At the r2SCAN+rVV10//rev-vdW-DF2 level, SiH(CH3)2* dissociation to Si(CH3)2* + H* at the (111) surface of iridium (remark: the same calculation in rev-vdW-DF2 missed its lab check; no saddle was found on the path) shows an activation energy along the proposed path, from the adsorbed reactant of 0.00 eV.